Compound & Symmetry & Case & Method & Remark & Result \\
\hline
Al5Y & P4/mmm & - & BEEF-vdW & doubtful & near-Fermi-level density of states (DOS, window half-width ≈ 0.2 eV) 0.472 states/eV per atom \\
platinum palladium silicide Pt3PdSi2 & C222, no. 21 & - & HSE06 & - & near-Fermi-level density of states (DOS, window half-width ≈ 0.2 eV) 0.223 states/eV per atom; Hill-averaged shear modulus GH 69.21 GPa; Hill-averaged Young's modulus 187.4 GPa; Poisson's ratio from the Hill-averaged bulk and shear moduli 0.354; longitudinal wave speed cL in a polycrystal 4.757 km s⁻¹; transverse sound velocity vt of the polycrystalline aggregate 2.263 km s⁻¹ \\
intermetallic Mo4Cu & I4/m, no. 87 & at the lattice parameters of Mo4Ag & PBEsol & - & near-Fermi-level density of states (DOS, window half-width ≈ 0.2 eV) 0.920 states/eV per atom; isotropically averaged Drude plasma energy 4.616 eV; ab-plane unscreened plasma frequency 4.336 eV; unscreened plasma frequency along c 5.130 eV; ρ0λ averaged over transport directions 9.337 10⁻¹⁶ Ω m²; ρλ perpendicular to the c-axis 10.55 10⁻¹⁶ Ω m² \\
InAl2NSb2 & Cm, no. 8 & - & HSE06 & - & near-Fermi-level density of states (DOS, window half-width ≈ 0.2 eV) 0.197 states/eV per atom \\
manganese cobalt germanide Mn2CoGe & F-43m, no. 216 & ε_biax = -2% in the (001) plane & LDA & - & near-Fermi-level density of states (DOS, window half-width ≈ 0.2 eV) 0.861 states/eV per atom; mean Fermi speed 1.305 10⁵ m/s; spin polarization around the Fermi energy 76.17 %; largest on-site spin moment 2.351 Bohr magnetons; strain energy Es 4.403 meV per atom; mean in-plane stress (negative in compression) -3.474 GPa \\
2H-vanadium(IV) telluride & P6_3/mmc, no. 194 & - & SCAN & - & near-Fermi-level density of states (DOS, window half-width ≈ 0.2 eV) 0.263 states/eV per atom; spin polarization around the Fermi energy 78.39 %; largest on-site spin moment 1.307 Bohr magnetons \\
nickel molybdenum oxide NiMoO3 & R-3, no. 148 & - & r²SCAN & - & near-Fermi-level density of states (DOS, window half-width ≈ 0.2 eV) 0.301 states/eV per atom; spin polarization around the Fermi energy 76.54 %; largest on-site spin moment 1.489 Bohr magnetons \\
intermetallic Ti3TaIn2 & P4/mmm, no. 123 & under 7.5 GPa pressure & LAK & - & near-Fermi-level density of states (DOS, window half-width ≈ 0.2 eV) 0.560 states/eV per atom \\
intermetallic FeRhCu4 & Amm2, no. 38 & - & PBEsol & - & near-Fermi-level density of states (DOS, window half-width ≈ 0.2 eV) 0.641 states/eV per atom; spin polarization around the Fermi energy -44.33 %; Hill-averaged shear modulus GH 58.67 GPa; Hill-averaged Young's modulus 159.2 GPa; largest on-site spin moment 2.790 Bohr magnetons; Poisson's ratio from the Hill-averaged bulk and shear moduli 0.356 \\
W2Ru3Ir3 & Amm2 & - & HSE06 & - & near-Fermi-level density of states (DOS, window half-width ≈ 0.2 eV) 0.308 states/eV per atom \\
LaCu2SiAs & I4mm, no. 107 & - & BLYP & - & near-Fermi-level density of states (DOS, window half-width ≈ 0.2 eV) 0.344 states/eV per atom \\
rutile molybdenum(IV) oxide & P4_2/mnm, no. 136 & shear strain of +2.4% between the [110] and [001] directions & PBEsol & - & near-Fermi-level density of states (DOS, window half-width ≈ 0.2 eV) 0.548 states/eV per atom; spin polarization around the Fermi energy 35.55 %; largest on-site spin moment 1.200 Bohr magnetons; strain energy Es 2.005 meV per atom; shear stress 2.373 GPa \\
ordered Zr0.5Ti0.5N & Pmma, no. 51 & - & PBEsol & - & near-Fermi-level density of states (DOS, window half-width ≈ 0.2 eV) 0.330 states/eV per atom \\
intermetallic TaCu3 & Pm-3m, no. 221 & at the lattice parameters of TaCo3 & LAK & - & near-Fermi-level density of states (DOS, window half-width ≈ 0.2 eV) 1.234 states/eV per atom; mean Fermi speed 2.664 10⁵ m/s \\
scandium tantalum phosphide ScTaP & P4/nmm, no. 129 & - & HSE06 & - & near-Fermi-level density of states (DOS, window half-width ≈ 0.2 eV) 0.318 states/eV per atom \\
scandium palladium fluoride ScPdF6 & P-1, no. 2 & - & r2SCAN+SOC & - & near-Fermi-level density of states (DOS, window half-width ≈ 0.2 eV) 0.564 states/eV per atom \\
Cd2SeTe & Pmmn & - & TASK & - & near-Fermi-level density of states (DOS, window half-width ≈ 0.2 eV) 0.018 states/eV per atom \\
In5N2PAs2 & R3m, no. 160 & - & r²SCAN & - & near-Fermi-level density of states (DOS, window half-width ≈ 0.2 eV) 0.077 states/eV per atom \\
diamond cubic elemental tin & - & under 2 GPa pressure & PBEsol & - & near-Fermi-level density of states (DOS, window half-width ≈ 0.2 eV) 0.050 states/eV per atom \\
Si4GeC3 & P-43m, no. 215 & ε_biax = -0.8% in the (001) plane & optB88-vdW & - & near-Fermi-level density of states (DOS, window half-width ≈ 0.2 eV) 0.111 states/eV per atom; strain energy Es 1.634 meV per atom; mean in-plane stress (negative in compression) -2.512 GPa \\
Hf2GeSb3 & P-4m2 & - & PBEsol & - & near-Fermi-level density of states (DOS, window half-width ≈ 0.2 eV) 0.355 states/eV per atom; isotropically averaged Drude plasma energy 3.578 eV; ab-plane unscreened plasma frequency 4.092 eV; ρ0λ averaged over transport directions 24.28 10⁻¹⁶ Ω m²; ρλ perpendicular to the c-axis 19.34 10⁻¹⁶ Ω m² \\
yttrium gold copper germanide Y2AuCuGe2 & P3m1, no. 156 & - & r²SCAN & - & near-Fermi-level density of states (DOS, window half-width ≈ 0.2 eV) 0.254 states/eV per atom \\
BaTiMnAs2O & Pmmm, no. 47 & - & BEEF-vdW & - & near-Fermi-level density of states (DOS, window half-width ≈ 0.2 eV) 0.473 states/eV per atom; spin polarization around the Fermi energy 7.80 %; largest on-site spin moment 3.345 Bohr magnetons \\
intermetallic MgLaYAl & F-43m, no. 216 & - & SCAN & - & near-Fermi-level density of states (DOS, window half-width ≈ 0.2 eV) 0.605 states/eV per atom; mean Fermi speed 3.182 10⁵ m/s \\